Simulation summary

Compound, System, Functional, Remark, ⁶⁷Zn quadrupole coupling C_Q (eQV_zz/h) [MHz]
low-density a-InGaZnO4 (ρ = 5.53 g/cm³), "Zn atom (bonded to 4 O; 3.43 Å from the defect) at an O vacancy holding two H (charge 0; as two H on metals; the missing O was bonded to 1 In, 1 Ga and 1 Zn; nearest metals Zn at 2.6 Å, In at 2.6 Å, Ga at 2.7 Å, Zn at 2.9 Å and Zn at 3.2 Å)", HSE06 on r2SCAN geometries, such values missed their lab check; a learned potential made the glass, -6.0